orthorhombic RaLu2O4 in Cmcm, no. 63 was studied in PBE0, where its volume equals 15.6 A^3/atom.

Within r2SCAN, with HSE06's ε∞, Gd3InO6 in R-3 is found to have a highest Γ-point phonon frequency including LO–TO splitting of 608 1/cm and a birefringence Δn at zero frequency of 0.25.